Simulation summary

crystal & space group & functional & remark & result \\
\hline
tetragonal Li$_{8}$Mn$_{8}$Ga$_{9}$SbTe$_{24}$ & I$\bar{4}$m2 & HSE & the magnetic order is undecided & net spin moment 0.00 Bohr magnetons per atom \\
orthorhombic Th(CN$_{2}$)$_{2}$ & Fddd & r²SCAN & - & electronic part of the relative permittivity at the r²SCAN level 4.81 \\